crystal & symmetry & system & functional & distance between the titanium and phosphorus atoms in the most energetically favorable arrangement found [Å] \\
\hline
Al & Fm-3m & Ti_Al–P_Al defect pair, supercell, N$_{sites}$ = 108 & r²SCAN & 2.57 \\